DFT results

According to PET-OMAD-S (machine-learned potential), rhombohedral Al3As7Ga4 [R3m, rhombohedral] has a Debye characteristic temperature from elastic data of 330.8 K. According to GGA-PBEsol, NaAg2ScCl6 [R-3] has a Debye characteristic temperature from elastic data of 201.8 K.